## ScFe4Zn in F-43m
r2SCAN results
electrons per atom (filled shells, Sc 3d): 2.1
band centre from the Fermi level (filled shells, Sc 3d): -1.97 eV
electrons per atom (filled shells, Fe 3d): 6.8
band centre from the Fermi level (filled shells, Fe 3d): -2.44 eV
electrons per atom (filled shells, Zn 3d): 10
band centre from the Fermi level (filled shells, Zn 3d): -7.21 eV